Computed values

Calculations on the tantalum telluride Ta$_{2}$Te$_{9}$ (P-1) with perturbation theory (r2SCAN) yield an electronic relative permittivity ε$_{el}$ provided to AMSET of 14.0.

Calculations on Sr$_{4}$SeS$_{3}$ (C2/m) with perturbation theory (r2SCAN) yield an electronic relative permittivity ε$_{el}$ provided to AMSET of 4.4.

With perturbation theory (r2SCAN), we obtain for Cs$_{2}$TeSe$_{3}$ (P2$_{1}$/c) an electronic relative permittivity ε$_{el}$ provided to AMSET of 4.1.

With perturbation theory (r2SCAN), we obtain for the barium copper scandium telluride BaCuScTe$_{3}$ (Cmcm) an electronic relative permittivity ε$_{el}$ provided to AMSET of 9.6.

With perturbation theory (r2SCAN), we obtain for Mg$_{4}$TeSe$_{2}$S (Pmn2$_{1}$) (temperature: 600, bands: hse06, carriers: holes, doping: 19) an electronic relative permittivity ε$_{el}$ provided to AMSET of 4.4.

Calculations on spinel Ga$_{2}$ZnO$_{4}$ with perturbation theory (r2SCAN) yield an electronic relative permittivity ε$_{el}$ provided to AMSET of 3.8.

With perturbation theory (r2SCAN), we obtain for the rubidium tin sulfide Rb$_{2}$Sn$_{2}$S$_{3}$ (P2$_{1}$/c) (temperature: 600, bands: hse06, carriers: holes, doping: 19) an electronic relative permittivity ε$_{el}$ provided to AMSET of 4.9.

With perturbation theory (r2SCAN), we obtain for olivine-type Mg$_{2}$GeSe$_{4}$ an electronic relative permittivity ε$_{el}$ provided to AMSET of 6.0.

With perturbation theory (r2SCAN), we obtain for the indium selenide In$_{4}$Se$_{3}$ (Pnnm) (temperature: 300, bands: hse06, carriers: holes, doping: 19) an electronic relative permittivity ε$_{el}$ provided to AMSET of 13.0.

Calculations on Ruddlesden–Popper Sn$_{2}$Ba$_{3}$O$_{7}$ with perturbation theory (r2SCAN) yield an electronic relative permittivity ε$_{el}$ provided to AMSET of 4.1.

With perturbation theory (r2SCAN), we obtain for SrGeSe$_{2}$ (Pmc2$_{1}$) an electronic relative permittivity ε$_{el}$ provided to AMSET of 9.4.

Calculations on HgAg$_{2}$SiSe$_{2}$S$_{2}$ (C2) with perturbation theory (r2SCAN) yield an electronic relative permittivity ε$_{el}$ provided to AMSET of 7.7.

With perturbation theory (r2SCAN), we obtain for Ba$_{3}$CoC$_{3}$N$_{3}$ (P6$_{3}$/m) an electronic relative permittivity ε$_{el}$ provided to AMSET of 6.2.

Calculations on the magnesium titanium nitride Mg$_{4}$TiN$_{4}$ (Cmcm) (temperature: 900, bands: hse06, carriers: holes, doping: 19) with perturbation theory (r2SCAN) yield an electronic relative permittivity ε$_{el}$ provided to AMSET of 5.2.

Calculations on epsilon-Lu$_{2}$S$_{3}$ with perturbation theory (r2SCAN) yield an electronic relative permittivity ε$_{el}$ provided to AMSET of 5.8.

With perturbation theory (r2SCAN), we obtain for CdMgTeS (P3m1) an electronic relative permittivity ε$_{el}$ provided to AMSET of 5.5.